RPBE run on Be migration along the fcc Rh Σ11 (113)[1-10] symmetric tilt GB (remark: the same calculation in r2SCAN missed its lab check) finished: segregation energy from its most stable site in bulk Rh (negative if bound) = -0.22 eV